Simulation summary

* PaSnSb (space group P4/nmm): r²SCAN+rVV10 energy of formation -0.5 eV/atom
* TlZrSe2 (space group P63/mmc): r2SCAN density 7.09 g/cm³, cohesive energy 4.39 eV/atom, states at Fermi level 0.59 per eV per atom
* magnesium metavanadate (space group I4/mmm, tetragonal): r²SCAN+U density 1.49 g/cm³
* SrCaSb (space group Pnma, orthorhombic): r²SCAN+rVV10 energy of formation -1.0 eV/atom
* Cs4Ni3RhO8 (space group Amm2): r2SCAN volume 22 Å³/atom
* orthorhombic sodium perchlorate: PBE shear modulus 9.4 GPa, Young's modulus 24 GPa
* Ta2W5C2 (space group I4/mmm, tetragonal): r2SCAN energy of formation -0.2 eV/atom
* Li3AuO2 (space group Ibam): HSE06+D3 energy of formation -1.5 eV/atom
* Ba2IF3 (space group P-3m1, trigonal): HSE06 calculated least direct gap 5.94 eV
* LiRa2OsO6 (space group Fm-3m, cubic): r2SCAN volume 14 Å³/atom
* PdCuAuZn2 (space group P4/nmm), no spin: r2SCAN volume 14 Å³/atom
* vanadium ferrite (space group Imma, orthorhombic): r²SCAN+U+rVV10 net moment 0.1 μB/atom; vs measured: Fe2VO4 (spinel, Fd-3m): saturation moment per atom = 0.109 μB (4 K)